DFT results

| Compound | System | Functional | Remark | Vacuum-aligned highest occupied eigenvalue of the initial slab [eV] | Slab LUMO energy relative to vacuum before the reaction step [eV] | Change in the slab's outward dipole per supercell on going from the initial surface to the saddle point [e Å] |
|---|---|---|---|---|---|---|
| a-SiO2 surface with an areal OH density of 4.1 × 10¹⁴ cm⁻² | reaction O-H* + O-Ti(OEt)3* → (O)2Ti(OEt)2* + EtOH (later ligand exchange; following O-H* + Ti(OEt)4 → O-Ti(OEt)3* + EtOH; the grafted Ti is bonded to one O of the surface), in-plane supercell area of 1.45 nm² | r2SCAN+rVV10 | one patch of a glass that a learned potential made | -7.02 | -2.39 | 0.00 |